[DFT (PBEsol)] LaSn, film, in (001) orientation,, thickness ≈ 13 Å, Eu substituted for the outermost La: work function Φ = 3.37 eV
[MS-PBEl] SrGa2Si2 [P-3m1], (11-20) surface, 6.3 Å film: work function Φ = 3.58 eV